DFT results

crystal; symmetry; theory; remark; result
B₅N₂P₂As; I4̄m2; TASK; -; hole mass (harmonic mean over directions) 0.248 m_e
YSeCl; F-43m; r2SCAN; doubtful; hole mass (harmonic mean over directions) 0.709 m_e
NaK2I3; P-3m1; vdW-DF; -; hole mass (harmonic mean over directions) 1.148 m_e
SnPb₃SSe₃; R3m; r2SCAN; doubtful; hole mass (harmonic mean over directions) 0.111 m_e
KNa₂VO₈; I4̄2m; PBEsol; -; "hole mass (harmonic mean over directions) 5.192 m_e; highest zone-centre vibration of the computed cell 957.7 cm⁻¹"
MgLuAlO₄; Imma; PBEsol; doubtful; hole mass (harmonic mean over directions) 1.773 m_e
Ag₂TeI₆; P3̄1m; rVV10; doubtful; hole mass (harmonic mean over directions) 0.727 m_e
InAl₅P₆; P3m1; PBEsol; -; "hole mass (harmonic mean over directions) 0.388 m_e; shear modulus (Hill average) 41.36 GPa; Young's modulus (Hill average) 106.4 GPa; elastic constant C11 143.2 GPa; elastic constant C12 58.56 GPa"